Computed values

Task: estimate the r2SCAN molecular dynamics result for a recoiling Si atom in carborundum (SiC) (space group P6_3mc, No. 186) (4H structure, one of the nonequivalent lattice sites, 4-fold coordinated by C, 192-atom simulation cell, T = 0 K, initial velocity along [-0.2 -0.8 1 0.35] at 54° to a nearest-neighbor direction, aimed 0.7 Å wide of the Si atom 4.3 Å ahead).
Answer: maximum excursion d_max of the primary knock-on atom (PKA) following a recoil of 35.7 eV 2.93 Å, maximum excursion d_max of the primary knock-on atom (PKA) following a recoil of 42.8 eV 3.08 Å, maximum excursion d_max of the primary knock-on atom (PKA) following a recoil of 51.4 eV 3.22 Å, maximum excursion d_max of the primary knock-on atom (PKA) following a recoil of 61.6 eV 3.35 Å, maximum excursion d_max of the primary knock-on atom (PKA) following a recoil of 67.5 eV 4.66 Å and maximum excursion d_max of the primary knock-on atom (PKA) following a recoil of 74 eV 4.69 Å

Task: estimate the PBEsol on HSE06 geometries result for the model's 2 Ga atoms bonded to three N and one H in the Al0.25Ga0.75N in a stack of SiO2/Al0.25Ga0.75N (polar faces) (remark: atoms' shifts narrowly missed their lab check; one small model of the interface).
Answer: ⟨ΔE_B⟩ of Ga 2p (initial state, zero at the mean line inside the Al0.25Ga0.75N) -0.43 eV, lowest initial-state shift ΔE_B of the Ga 2p level relative to its mean in the interior of the Al0.25Ga0.75N -0.46 eV and maximum Ga 2p BE shift in the initial-state approximation, referenced to the mean BE inside the Al0.25Ga0.75N -0.40 eV